Calculated properties

Task: estimate the DFT (LDA) result for Mg2PbZnSe4 [#121].
Answer: formation energy -0.81 eV per atom